Al6P3As2Sb [P-4m2] was studied in DFT-r2SCAN, where its volume equals 23 Å³/atom.
Mg2PbZnSe4 [I-42m] was studied in DFT-PBEsol, where its volume equals 28 Å³/atom.
Within DFT-r2SCAN, CuWS4 [P2/c] is found to have a volume of 18 Å³/atom.
Within DFT-r2SCAN, BaGaAlSe4 [P4/nbm] is found to have a volume of 29 Å³/atom.
Ga7PBi6 [I-4m2] was studied in DFT-PBEsol, where its volume equals 30 Å³/atom.
CdSnAs2 [P-4m2] was studied in DFT-PBEsol, where its volume equals 28 Å³/atom.
Rb2OsO2F4 [C2/m] was studied in r2SCAN-L, where its volume equals 16 Å³/atom.
K2Na2SeTe [P4mm] was studied in PET-MAD-S 1.6 (machine-learned potential), where its volume equals 32 Å³/atom.